trigonal Hf2Ga3Lu4CsO15(0001) slab (space group P3) / r2SCAN / surface energy 0.24 J/m2